Simulation summary

HSE06+D3 gives AuBr (P3221) a calculated energy band gap of 3.3 eV. r²SCAN gives GaRu2Sc (P4/mmm) a calculated energy band gap of 0.0 eV.